First-principles data

[PET-MAD-S 1.6+D3(BJ) (machine-learned potential)] N in P63/mmc: relative energy vs. the R-3c polymorph = 9.68 meV per atom
[WC] bismuth nickelate in Imma (remark: doubtful: it includes the strain energy of another functional's geometry): relative energy vs. the R-3c polymorph = -1.34 meV per atom
[vdW-DF-C09] KAgCl3 in C2/c (remark: doubtful: it relaxed to a cell whose proportions differ from the given one's by over 8%): relative energy vs. the R-3c polymorph = 49.23 meV per atom
[r2SCAN+rVV10] CO2 in P42/mnm, started as P41212: relative energy vs. the R-3c polymorph = -0.97 meV per atom